tungsten disilicide (I4/mmm), neutral missing tungsten atom (v_W) by PBEsol on r²SCAN geometries (remark: not checked against measurements; may not be converged with the cell's size) → E_f (bulk W reference) 3.14 eV
ZrO₂:Ca (Pca2₁, 6.25% cation-site substitution, 3.12% of O sites vacant for charge balance), no applied stress, one quasirandom Zr₃₀Ca₂O₆₂ supercell, single-domain homogeneous reversal, Pbcm-mediated, O crossing from one side of the cation planes to the other by r²SCAN+rVV10 (remark: this method missed its lab check; the polar phase is strongly distorted; real films switch at far lower fields) → intrinsic coercive field for forward switching, from the steepest slope of the energy path 14.3 MV/cm, intrinsic coercive field for backward switching, from the steepest slope of the energy path 19.2 MV/cm